Calculated properties

Task: estimate the r2SCAN+rVV10 result for a free-standing HfO2 slab (parent phase: polar orthorhombic Pca21, orientation: (001), cation layers: 6) (polar axis c, 1×2 cell, with 2 × (OH⁻ added on the positive face and H⁺ added on the negative face), doped with 2 La for Hf and 1 O vacancy per 52 Å² cell, dopants in the outermost cation layer at the polarization's positive face) (remark: not checked against measurements).
Answer: E_sol (from h-La2O3, releasing m-HfO2) -0.850 eV per La

Q: What does r2SCAN on r2SCAN+rVV10 geometries give for an unsupported (101) nanosheet comprising 6 cationic layers of t-ZrO2 (P42/nmc) (indexed on a 3.6 × 3.6 × 5.2 Å cell, bare, doped with 2 La for Zr and 1 O vacancy per 45 Å² cell, dopants in the second cation layer) (remark: not checked against measurements; the doped film is only metastable)?
A: The E_sol (from h-La2O3, releasing m-ZrO2) is -0.304 eV per La and the change in the vacuum level difference across the slab relative to the undoped slab (surface closer to the dopants minus surface farther away) is -1.24 eV.